Relaxed structures from a DFT study of these cases:
- interstitial C in Ag (Fm-3m)
- a neutral Ag vacancy in Ag (Fm-3m)
- C trapped at a vacancy in Ag (Fm-3m)
- C migration by the interstitial mechanism in Ag (Fm-3m)

They can include metastable forms, forms that only their symmetry keeps from distorting, and reference structures, such as a clean host or a free molecule. Many lattices were held, and may come from another functional. Learned potentials proposed many of the starting structures, and made any amorphous part.

A supercell (108 Ag and 1 C atoms), relaxed in r2SCAN:
109
Lattice="0 -12.3139 0 -12.3139 0 0 0 0 -12.3139" pbc="T T T"
C -10.255 -10.259 -10.26
Ag -8.084 -10.262 -10.261
Ag -4.105 -10.262 -10.262
Ag -0.122 -10.262 -10.261
Ag -6.133 -8.191 -10.262
Ag -2.075 -8.192 -10.261
Ag -10.262 -8.086 -10.262
Ag -8.191 -6.134 -10.262
Ag -4.104 -6.145 -10.262
Ag -0.018 -6.134 -10.262
Ag -10.261 -4.105 -10.262
Ag -6.144 -4.105 -10.262
Ag -2.064 -4.105 -10.262
Ag -8.191 -2.076 -10.262
Ag -4.104 -2.066 -10.262
Ag -0.017 -2.076 -10.262
Ag -10.261 -0.121 -10.262
Ag -6.132 -0.019 -10.262
Ag -2.075 -0.019 -10.262
Ag -6.132 -10.263 -8.19
Ag -2.075 -10.262 -8.191
Ag -8.192 -8.193 -8.192
Ag -4.105 -8.195 -8.194
Ag -0.017 -8.192 -8.191
Ag -10.262 -6.134 -8.191
Ag -6.149 -6.149 -8.204
Ag -2.06 -6.149 -8.205
Ag -8.195 -4.105 -8.194
Ag -4.104 -4.106 -8.198
Ag -0.015 -4.105 -8.194
Ag -10.262 -2.075 -8.191
Ag -6.148 -2.062 -8.204
Ag -2.06 -2.061 -8.205
Ag -8.19 -0.019 -8.191
Ag -4.104 -0.016 -8.194
Ag -0.018 -0.018 -8.191
Ag -10.263 -10.263 -8.086
Ag -8.191 -10.263 -6.134
Ag -4.104 -10.262 -6.144
Ag -0.018 -10.263 -6.133
Ag -10.262 -8.192 -6.134
Ag -6.149 -8.205 -6.149
Ag -2.06 -8.205 -6.149
Ag -4.105 -6.15 -6.149
Ag -8.205 -6.149 -6.149
Ag -0.005 -6.149 -6.148
Ag -10.262 -4.105 -6.144
Ag -6.149 -4.106 -6.149
Ag -2.06 -4.105 -6.149
Ag -8.205 -2.062 -6.149
Ag -4.104 -2.061 -6.149
Ag -0.005 -2.061 -6.149
Ag -10.262 -0.019 -6.133
Ag -6.148 -0.006 -6.148
Ag -2.06 -0.006 -6.148
Ag -10.261 -10.262 -4.105
Ag -6.144 -10.262 -4.105
Ag -2.064 -10.262 -4.104
Ag -8.195 -8.195 -4.105
Ag -4.104 -8.199 -4.105
Ag -0.015 -8.195 -4.104
Ag -6.149 -6.15 -4.105
Ag -2.06 -6.15 -4.104
Ag -10.262 -6.145 -4.104
Ag -8.198 -4.106 -4.105
Ag -4.105 -4.106 -4.105
Ag -0.011 -4.105 -4.104
Ag -10.262 -2.065 -4.104
Ag -6.149 -2.061 -4.104
Ag -2.06 -2.061 -4.104
Ag -8.194 -0.016 -4.105
Ag -4.104 -0.012 -4.104
Ag -0.015 -0.016 -4.104
Ag -8.191 -10.262 -2.075
Ag -4.104 -10.262 -2.065
Ag -0.017 -10.262 -2.075
Ag -10.261 -8.192 -2.075
Ag -6.149 -8.205 -2.061
Ag -2.06 -8.206 -2.06
Ag -8.205 -6.149 -2.061
Ag -4.104 -6.15 -2.06
Ag -0.005 -6.15 -2.06
Ag -10.262 -4.105 -2.065
Ag -6.149 -4.105 -2.061
Ag -2.06 -4.106 -2.06
Ag -8.205 -2.061 -2.061
Ag -4.104 -2.061 -2.06
Ag -0.005 -2.061 -2.06
Ag -10.262 -0.018 -2.075
Ag -6.149 -0.006 -2.061
Ag -2.06 -0.005 -2.06
Ag -10.261 -10.262 -0.122
Ag -6.133 -10.262 -0.018
Ag -2.075 -10.262 -0.018
Ag -8.191 -8.192 -0.018
Ag -4.104 -8.195 -0.015
Ag -0.017 -8.192 -0.017
Ag -10.262 -6.134 -0.018
Ag -6.148 -6.149 -0.006
Ag -2.06 -6.15 -0.005
Ag -8.194 -4.105 -0.015
Ag -4.104 -4.105 -0.011
Ag -0.015 -4.105 -0.015
Ag -10.261 -2.076 -0.018
Ag -6.149 -2.061 -0.005
Ag -2.06 -2.061 -0.005
Ag -8.191 -0.018 -0.018
Ag -4.105 -0.016 -0.015
Ag -0.017 -0.018 -0.017

A supercell (107 Ag and 1 C atoms), relaxed in r2SCAN:
108
Lattice="0 -12.3139 0 -12.3139 0 0 0 0 -12.3139" pbc="T T T"
C -12.288 -12.29 -10.287
Ag -10.131 -12.288 -10.288
Ag -6.163 -12.309 -10.268
Ag -8.202 -10.241 -10.285
Ag -4.121 -10.245 -10.266
Ag -12.288 -10.133 -10.287
Ag -10.241 -8.204 -10.286
Ag -6.164 -8.202 -10.27
Ag -2.058 -8.19 -10.268
Ag -12.307 -6.165 -10.268
Ag -8.201 -6.166 -10.27
Ag -4.115 -6.16 -10.264
Ag -10.244 -4.122 -10.266
Ag -6.16 -4.116 -10.264
Ag -2.067 -4.128 -10.262
Ag -0.002 -2.163 -10.261
Ag -8.189 -2.059 -10.268
Ag -4.127 -2.068 -10.262
Ag -2.162 -0.004 -10.261
Ag -8.189 -12.308 -8.203
Ag -10.244 -10.245 -8.206
Ag -6.155 -10.247 -8.197
Ag -2.066 -10.245 -8.195
Ag -12.307 -8.19 -8.203
Ag -8.204 -8.206 -8.218
Ag -4.111 -8.203 -8.21
Ag -10.246 -6.157 -8.197
Ag -6.158 -6.158 -8.202
Ag -2.063 -6.159 -8.198
Ag -8.202 -4.112 -8.21
Ag -4.113 -4.114 -8.208
Ag 0.001 -4.128 -8.195
Ag -10.244 -2.066 -8.196
Ag -6.158 -2.064 -8.198
Ag -2.072 -2.073 -8.189
Ag -4.127 -0.001 -8.195
Ag -0.002 -0.003 -8.101
Ag -8.204 -10.256 -6.153
Ag -4.11 -10.258 -6.151
Ag -10.255 -8.205 -6.153
Ag -6.159 -8.203 -6.15
Ag -8.202 -6.16 -6.15
Ag -4.111 -6.16 -6.15
Ag -10.257 -4.111 -6.152
Ag -6.159 -4.112 -6.15
Ag -10.244 -12.31 -6.141
Ag -6.159 -12.312 -6.146
Ag -12.309 -10.245 -6.141
Ag -2.051 -8.203 -6.15
Ag -12.311 -6.16 -6.146
Ag -2.053 -4.114 -6.148
Ag -8.202 -2.052 -6.15
Ag -4.113 -2.054 -6.148
Ag 0 -2.067 -6.134
Ag -2.066 -0.001 -6.134
Ag -12.307 -12.308 -4.098
Ag -8.201 -12.306 -4.097
Ag -4.115 -12.312 -4.101
Ag -6.157 -10.251 -4.104
Ag -10.246 -10.247 -4.098
Ag -2.065 -10.247 -4.106
Ag -12.305 -8.202 -4.097
Ag -8.207 -8.208 -4.096
Ag -4.111 -8.203 -4.102
Ag -10.249 -6.158 -4.104
Ag -6.158 -6.159 -4.104
Ag -2.059 -6.159 -4.103
Ag -12.311 -4.116 -4.101
Ag -8.202 -4.112 -4.102
Ag -4.111 -4.112 -4.103
Ag -10.246 -2.066 -4.106
Ag -6.158 -2.06 -4.103
Ag -2.063 -2.064 -4.103
Ag -10.24 -12.291 -2.06
Ag -6.164 -12.307 -2.06
Ag -2.057 -12.308 -2.072
Ag -4.109 -10.257 -2.057
Ag -12.29 -10.241 -2.06
Ag -6.165 -8.208 -2.055
Ag -2.044 -8.206 -2.057
Ag -12.305 -6.166 -2.06
Ag -8.207 -6.166 -2.054
Ag -4.111 -6.16 -2.059
Ag -10.255 -4.11 -2.057
Ag -6.159 -4.112 -2.059
Ag -2.051 -4.112 -2.06
Ag -12.306 -2.058 -2.072
Ag -4.111 -2.052 -2.06
Ag -8.205 -2.045 -2.057
Ag -8.228 -10.256 -2.034
Ag -10.255 -8.23 -2.033
Ag -12.284 -12.286 -0.13
Ag -8.202 -12.29 -0.021
Ag -4.121 -12.311 -0.018
Ag -6.164 -10.247 -0.016
Ag -2.056 -10.245 -0.018
Ag -12.29 -8.204 -0.02
Ag -8.228 -8.229 -0.006
Ag -4.109 -8.205 -0.006
Ag -10.246 -6.166 -0.016
Ag -6.157 -6.158 -0.012
Ag -2.064 -6.157 -0.016
Ag -12.309 -4.122 -0.018
Ag -8.204 -4.11 -0.006
Ag -4.11 -4.111 -0.004
Ag -10.244 -2.057 -0.017
Ag -6.156 -2.066 -0.016
Ag -2.065 -2.066 -0.018

A supercell (107 Ag and 1 C atoms), relaxed in r2SCAN:
108
Lattice="0 -12.3139 0 -12.3139 0 0 0 0 -12.3139" pbc="T T T"
Ag -8.194 -10.252 -10.269
Ag -4.12 -10.252 -10.269
Ag 0 -10.178 -10.318
Ag -10.252 -8.195 -10.269
Ag -6.157 -8.203 -10.265
Ag -2.062 -8.195 -10.269
Ag -8.202 -6.158 -10.265
Ag -4.112 -6.158 -10.265
Ag 0 -6.158 -10.271
Ag -10.251 -4.121 -10.269
Ag -6.157 -4.113 -10.265
Ag -2.063 -4.121 -10.269
Ag -8.194 -2.063 -10.269
Ag -4.12 -2.063 -10.269
Ag 0 -2.139 -10.318
Ag -10.177 -0.001 -10.318
Ag -6.157 -0.001 -10.271
Ag -2.138 -0.001 -10.318
C -0.001 -0.002 -10.293
Ag -10.251 -10.251 -8.205
Ag -6.157 -10.252 -8.199
Ag -2.063 -10.252 -8.206
Ag -8.205 -8.206 -8.213
Ag -4.109 -8.206 -8.212
Ag 0 -8.199 -8.209
Ag -10.251 -6.158 -8.199
Ag -6.157 -6.158 -8.2
Ag -2.063 -6.158 -8.199
Ag -8.205 -4.11 -8.212
Ag -4.109 -4.11 -8.212
Ag 0 -4.117 -8.209
Ag -10.251 -2.064 -8.205
Ag -6.157 -2.064 -8.199
Ag -2.063 -2.064 -8.206
Ag -8.198 -0.001 -8.209
Ag -4.116 -0.001 -8.209
Ag 0 -0.001 -8.108
Ag -8.208 -10.262 -6.152
Ag -4.106 -10.262 -6.152
Ag -10.262 -8.209 -6.152
Ag -6.157 -8.206 -6.154
Ag -2.052 -8.209 -6.152
Ag -8.206 -6.158 -6.154
Ag -4.108 -6.158 -6.154
Ag 0 -6.158 -6.151
Ag -10.262 -4.106 -6.152
Ag -6.157 -4.109 -6.154
Ag -2.052 -4.106 -6.152
Ag -8.208 -2.053 -6.152
Ag -4.106 -2.053 -6.152
Ag -6.157 -0.001 -6.151
Ag 0 -10.251 -6.141
Ag 0 -2.065 -6.141
Ag -10.25 -0.001 -6.141
Ag -2.064 -0.001 -6.141
Ag -10.258 -10.259 -4.092
Ag -6.157 -10.255 -4.106
Ag -2.056 -10.259 -4.092
Ag -8.207 -8.208 -4.109
Ag -4.107 -8.208 -4.109
Ag 0 -8.203 -4.103
Ag -10.255 -6.158 -4.106
Ag -6.157 -6.158 -4.109
Ag -2.059 -6.158 -4.106
Ag -8.207 -4.107 -4.109
Ag -4.107 -4.107 -4.109
Ag 0 -4.113 -4.103
Ag -10.258 -2.056 -4.092
Ag -6.157 -2.06 -4.106
Ag -2.056 -2.057 -4.092
Ag -8.202 -0.001 -4.103
Ag -4.112 -0.001 -4.103
Ag 0 -0.001 -4.089
Ag -8.212 -10.265 -2.059
Ag -4.103 -10.265 -2.059
Ag -10.264 -8.212 -2.059
Ag -6.157 -8.206 -2.067
Ag -2.05 -8.212 -2.059
Ag -8.206 -6.158 -2.067
Ag -4.108 -6.158 -2.067
Ag 0 -6.158 -2.068
Ag -10.264 -4.103 -2.059
Ag -6.157 -4.109 -2.067
Ag -2.05 -4.103 -2.059
Ag -8.211 -2.05 -2.059
Ag -4.103 -2.05 -2.059
Ag -6.157 -0.001 -2.068
Ag 0 -10.281 -2.031
Ag 0 -2.034 -2.031
Ag -10.28 -0.001 -2.031
Ag -2.034 -0.001 -2.031
Ag -10.26 -10.261 -0.022
Ag -2.054 -10.261 -0.022
Ag -6.157 -10.249 -0.022
Ag -8.2 -8.201 -0.007
Ag -4.113 -8.201 -0.007
Ag 0 -8.191 -0.023
Ag -10.248 -6.158 -0.022
Ag -6.157 -6.158 -0.014
Ag -2.066 -6.158 -0.022
Ag -8.2 -4.114 -0.007
Ag -4.114 -4.114 -0.007
Ag 0 -4.125 -0.023
Ag -10.26 -2.055 -0.022
Ag -6.157 -2.067 -0.022
Ag -2.054 -2.055 -0.022
Ag -8.19 -0.001 -0.023
Ag -4.124 -0.001 -0.023

A supercell (107 Ag and 1 C atoms), relaxed in r2SCAN:
108
Lattice="0 -12.3139 0 -12.3139 0 0 0 0 -12.3139" pbc="T T T"
Ag -6.157 -8.194 -10.25
Ag -8.206 -6.148 -10.262
Ag -4.109 -6.147 -10.262
Ag -0.001 -6.137 -10.255
Ag -10.255 -4.102 -10.258
Ag -6.158 -4.108 -10.254
Ag -2.06 -4.102 -10.257
Ag -8.199 -2.062 -10.258
Ag -4.116 -2.063 -10.257
Ag -0.001 -2.075 -10.259
Ag -10.251 -0.023 -10.258
Ag -2.065 -0.024 -10.256
Ag -8.188 -10.263 -10.246
Ag -4.125 -10.263 -10.247
Ag -0.001 -10.261 -10.151
Ag -10.246 -8.191 -10.25
Ag -2.069 -8.19 -10.249
Ag -6.157 -0.015 -10.249
Ag -10.248 -10.263 -8.191
Ag -6.157 -10.263 -8.198
Ag -2.067 -10.263 -8.19
Ag -8.205 -8.204 -8.203
Ag -4.109 -8.204 -8.202
Ag -0.001 -8.192 -8.191
Ag -10.263 -6.145 -8.204
Ag -6.158 -6.148 -8.203
Ag -2.052 -6.145 -8.203
Ag -8.207 -4.106 -8.202
Ag -4.108 -4.106 -8.202
Ag 0 -4.101 -8.203
Ag -10.263 -2.061 -8.205
Ag -6.158 -2.062 -8.202
Ag -2.052 -2.061 -8.204
Ag -8.206 -0.004 -8.203
Ag -4.109 -0.004 -8.203
Ag -0.001 -0.022 -8.194
Ag -8.201 -10.261 -6.159
Ag -4.114 -10.261 -6.158
Ag -0.001 -10.262 -6.16
Ag -10.252 -8.193 -6.156
Ag -6.158 -8.194 -6.157
Ag -2.063 -8.193 -6.156
Ag -8.207 -6.147 -6.156
Ag -4.108 -6.147 -6.156
Ag 0 -6.141 -6.154
Ag -6.158 -4.106 -6.155
Ag -8.205 -2.061 -6.16
Ag -4.11 -2.061 -6.159
Ag 0 -2.065 -6.153
Ag -10.254 -0.018 -6.153
Ag -6.158 -0.013 -6.158
Ag -2.061 -0.018 -6.153
Ag -10.259 -4.099 -6.148
Ag -2.056 -4.099 -6.148
Ag -10.248 -10.27 -4.129
Ag -6.158 -10.262 -4.12
Ag -2.067 -10.27 -4.128
Ag -8.206 -8.204 -4.114
Ag -4.109 -8.203 -4.114
Ag -0.001 -8.193 -4.126
Ag -10.266 -6.137 -4.106
Ag -6.158 -6.146 -4.112
Ag -2.048 -6.137 -4.106
Ag -8.215 -4.1 -4.107
Ag -4.1 -4.1 -4.108
Ag 0 -4.069 -4.09
Ag -10.284 -2.056 -4.093
Ag -6.158 -2.062 -4.114
Ag -2.03 -2.056 -4.093
Ag -8.209 -0.008 -4.111
Ag -4.106 -0.008 -4.111
Ag 0 -0.042 -4.109
Ag 0 -10.275 -2.183
Ag -8.184 -10.261 -2.073
Ag -4.132 -10.261 -2.074
Ag -10.249 -8.196 -2.072
Ag -6.157 -8.189 -2.068
Ag -2.066 -8.195 -2.072
Ag -8.209 -6.145 -2.058
Ag -4.106 -6.145 -2.058
Ag 0 -6.126 -2.069
Ag -10.28 -4.071 -2.067
Ag -6.158 -4.104 -2.066
Ag -2.035 -4.072 -2.067
Ag -8.21 -2.062 -2.06
Ag -4.105 -2.063 -2.061
Ag -10.262 -0.042 -2.075
Ag -6.157 -0.019 -2.071
Ag -2.052 -0.042 -2.076
Ag -10.139 -10.273 -0.006
Ag -6.157 -10.262 -0.002
Ag -2.174 -10.272 -0.005
C -0.002 -10.308 -0.015
Ag -8.19 -8.191 -0.004
Ag -4.124 -8.191 -0.004
Ag 0 -8.109 -0.012
Ag -10.257 -6.129 -0.008
Ag -6.157 -6.143 -0.003
Ag -2.058 -6.129 -0.007
Ag -8.205 -4.104 -0.007
Ag -4.11 -4.104 -0.007
Ag 0 -4.059 -0.033
Ag -10.253 -2.079 -0.02
Ag -6.158 -2.069 -0.005
Ag -2.063 -2.079 -0.02
Ag -0.001 -0.176 -0.045
Ag -8.191 -0.025 -0.006
Ag -4.124 -0.025 -0.006
